formula	case	functional	remark	Ti 2p3/2 core-electron binding energy (CEBE) from EF on a scale anchored to one measured line [eV]
clean (100)-oriented TiN surface	surface Ti atom (bonded to H and 5 N; 0.1 Å below the adsorbate-free surface's top heavy atom; one of 2 alike) beside intact adsorbed Si2H6, surface coverage 0.86 nm⁻²	RPBE ΔSCF on r2SCAN+rVV10 geometries	its lab check passed, but had no case like this; its calibration, in a metal, may not carry over	454.80